Simulation summary

compound & symmetry & functional & result \\
\hline
BiSe2 & C2/m & r2SCAN+rVV10 & rms displacement along one axis at 298 K (Bi) 0.130 Å; rms displacement along one axis at 298 K (Se) 0.117 Å \\
zinc-blende beryllium sulfide & - & r²SCAN & rms displacement along one axis at 298 K (Be) 0.084 Å; rms displacement along one axis at 298 K (S) 0.070 Å \\
CdZnSe2 & Pmn2_1, #31 & r2SCAN+rVV10 & rms displacement along one axis at 298 K (Cd) 0.140 Å; rms displacement along one axis at 298 K (Zn) 0.122 Å; rms displacement along one axis at 298 K (Se) 0.114 Å \\
TiFeAl2 & F-43m, #216 & r²SCAN & rms displacement along one axis at 298 K (Ti) 0.072 Å; rms displacement along one axis at 298 K (Fe) 0.077 Å; rms displacement along one axis at 298 K (Al) 0.082 Å \\